GGA-PBEsol run on cubic FeCoGaSi [F-43m] finished: formation energy per atom = -0.42 eV atom⁻¹